Calculated properties

DFT-PBEsol gives the band of the symmetric In-C stretch of CH3 bonded to In (one mode per cell) at the reacting site after the step O-H* + InMe3 → O-InMe2* + CH4 on hydroxylated m-HfO₂(1̄11) surface (OH coverage: 2.3 nm⁻² terminal, 2.3 nm⁻² bridging) (A_cell = 1.3 nm²) (remark: such values missed their lab check in r2SCAN+rVV10; another conformer than in r2SCAN+rVV10; noisy force constants; the product may have lower forms) a harmonic wavenumber of 469 cm^-1.
HISS predicts that Sb_Si near the Si₄O₅N₂/Si(001) interface (interface 2, depth 1.2 Å into a-Si₄O₅N₂, CN(N) = 1, CN(O) = 3) (remark: one site in one model; shallow levels aren't counted) has a stable defect charge at E_F − E_V = 0, with E_V that of Si of 1 e and a stable charge state with the Fermi level at the conduction band minimum of Si of 0.00 e.
RPBE//rev-vdW-DF2 predicts that the dissociation of adsorbed Br₂ to 2 adsorbed Br atoms on the Si termination of tetragonal WSi₂(112) (remark: no saddle, as the path falls straight to the products; a reactant or product has no intact minimum) has a top of the proposed energy profile, with the gas-phase reactant as the zero of energy of -0.94 eV.
DD-PBE0 on HSE06 geometries gives Au_Si-Liᵢ in elemental silicon (charge 0, spin 1, about C3v symmetry, nucleus: Si with 3 Si at 2.35 to 2.36 Å, 1 Au at 2.45 Å and 1 Li at 2.70 Å, 2.45 Å from the atom with the most spin, mean of 3 alike) (remark: the ground state is unsure) an atomic spin population (Voronoi partitioning) of 0.223 electrons.
DD-PBE0 on HSE06 geometries predicts that the Auᵢ defect in gallium mononitride (charge +2, spin 1/2, about Cs symmetry, nucleus: Ga with 4 N at 1.95 to 1.98 Å, 2.75 Å from the atom with the most spin) (remark: the sign means little, as η is near 1) has a ⁶⁹Ga quadrupolar coupling constant C_Q of 8.90 MHz.
rev-vdW-DF2 predicts that the band of the O-H stretch of weakly hydrogen-bonded OH bonded to three La (the lower in wavenumber of 2 such; one mode per cell) at the reacting site before the step O-HfCl3* + H2O → O-HfCl2(OH)* + HCl (earlier: HfCl4 binds at O-H and loses Cl as HCl) on hydroxylated hexagonal La₂O₃(0001) with 10.0 × 10¹⁴ OH per cm² (A_cell = 1.2 nm²) (remark: one of several forms of this termination) has a mean length of the bonds involved in the stretch of 0.980 Å.
ωB97M-V/SMD//B3LYP-D4 predicts that the reaction in water in which H₂O₂, acting with the F⁻ anion, oxidizes the Si–Ge bond of Si(GeH₃)₃-GeH₃ (a molecular model of SiGe) (stepwise oxidation by 1 molar preassociated etchant with 3 added explicit waters) (remark: this method missed its lab check) has a relative electronic energy of the pre-reactive complex (separated reactants set to zero) of -26.0 kJ/mol, an electronic energy of TS1 (Si–O bond formation and 2 H transfers) relative to the separated reactants of 37.8 kJ/mol, a ΔE_el(separated reactants → intermediate adduct) of 29.8 kJ/mol, a ZPE-uncorrected electronic energy of TS2 relative to separated reactants, Ge-O forming, Si-Ge and O-O breaking plus H transfer of 76.3 kJ/mol and a ΔE_el(separated reactants → product complex) of -426.7 kJ/mol.
DFT-r2SCAN predicts that Ir on Al's site in wurtzite AlN (P63mc) (net spin 2 μB at charge -2 and 1 μB at charge -3, in a metastable form at charge -3) (remark: such energies were too low in their lab check) has a vertical photoionisation energy for electron release from charge state -3 of 1.19 eV and a photon energy of vertical emission on hole capture at charge -3, if radiative of 3.71 eV.